HSE06 hybrid DFT run on O-deficient site (V_O) with added F close to the a-HfO₂/a-InGaZnO₄ interface, at a depth of 2.0 Å in amorphous InGaZnO₄ from interface 2 (remark: one site in one model; shallow levels aren't counted) finished: charge state stable throughout the band gap of amorphous InGaZnO₄ = 1 e
r2SCAN meta-GGA run on O-deficient site (V_O) with added F close to the a-SiO₂/a-InGaZnO₄ interface, at a depth of 0.1 Å in amorphous SiO₂ from interface 2 (remark: one site in one model; shallow levels aren't counted) finished: charge state stable throughout the band gap of amorphous InGaZnO₄ = 1 e